[r²SCAN+rVV10] CsK2As7P4 in P21/c: net magnetic moment μ = 0.00 μB per atom
[PBEsol, fully quasi-harmonic] erbium tantalum oxide (ErTaO4) in P2/c: PBEsol orientation-averaged coefficient of linear thermal expansion α at 300 K in the full quasiharmonic approximation = 8.7 ppm/K
[HSE] Mn2ZnAs2 in C2/m: theoretical bandgap = 1.08 eV
[r²SCAN] BaPdBi intermetallic in P-6m2: formation energy = -0.85 eV/atom
[r²SCAN+D4] LuOAt in Pmmn: total (electronic + ionic) dielectric constant = 8.7
[r²SCAN, of the electrons alone, at long wavelengths] CdNaPO4 in Pnma: double refraction = 0.037, optical index n = 1.668
[phonons at Γ and the response to a field (r²SCAN+rVV10)] InGa2AsTe3 in Cm, temperature: 300, bands: hse06, carriers: holes, doping: 19: static dielectric constant used in AMSET = 13.6, effective polar-optical-phonon (POP) energy = 21 meV
[r²SCAN, for the best-conducting or the mean polarisation] calcium tantalum nitride (CaTaN2) in Fd-3m: ħω_p of the lowest plasmon (most conductive polarisation or polarisation average) = 2.16 eV
[r²SCAN+rVV10] K2Ba2Pt in P3m1: formation energy = -0.34 eV/atom
[r²SCAN+rVV10] Ge7SiAs8Se8 in Fdd2: formation energy = -0.20 eV/atom
[GGA-PBEsol] CaRhZnH in P-6m2: atomic volume = 15.0 Å3/atom
[r²SCAN+rVV10] ThAsPo2 in Cmcm: energy per unit area required to peel a layer from the bulk = 23.6 meV/Å²